formula & symmetry & case & method & average DOS within approximately ±0.2 eV of the Fermi level [states/eV per atom] \\
\hline
orthorhombic SrLa$_{5}$Ag$_{6}$ & No. 65 & (100)-oriented surface, t$_{film}$ = 8.0 Å & HSE12s & 0.871 \\